According to DFT-PBEsol, sinoite (disilicon dinitride oxide) (pressurized to 4 GPa) has a longest O bond length in the first coordination shell of 1.629 Å and a volumetric strain of -3.368 %.